Heusler ScPd2Sn (space group Fm-3m), (1 1 0)-oriented surface, 9.2 Å film
functional: r2SCAN meta-GGA
nearest-neighbor distance averaged over all atoms: 2.743 Å
vertical distance between the film's topmost and bottommost nuclei: 7.089 Å
minimum distance between any two atoms: 2.691 Å

SnGe3Se8 (space group C2), I_Se defect (site 4 of 4), 1 in 24
functional: DFT-LDA
theoretical maximum bandgap in the neighbourhood of the Fermi energy: 0.738 eV
theoretical HOMO-LUMO gap: 0.000 eV

NpPd2Ge2 (space group I4/mmm), (1 0 0)-oriented surface, 8.2 Å film
functional: DFT-LDA
remark: doubtful
density of electronic states g(E) within roughly 0.2 eV on either side of the Fermi level: 2.480 states/eV per atom

Sc2Zn3Al (space group P63/mmc), (10-10)-oriented surface, 13.6 Å film
functional: DFT-LDA
work function: 3.73 eV